DFT results

| compound | system | theory | remark | mean length of the stretching bonds [Å] |
|---|---|---|---|---|
| α-cristobalite SiO2(101) with 4.9 single silanols per nm² | band of the antisymmetric N-C stretch of CH2 bonded to C and N (mixed with the skeletal bend at CH2 bonded to two C; one mode per cell) at the reacting site after the step O-H* + SiMe3(NC4H8) → O-SiMe2(NC4H8)* + CH4, 1.6 nm² cell | rev-vdW-DF2 | the product may have lower forms | 1.486 |